MACE-MPA-0 (machine-learned potential) run on SrPt2GaAl (space group #119) finished: frequency of the lowest Γ-point optical mode (negative values denote imaginary frequencies) = 81.42 1/cm
EAM (force field) run on Co2PtNi8 (space group #12) finished: frequency of the lowest Γ-point optical mode (negative values denote imaginary frequencies) = 105.8 1/cm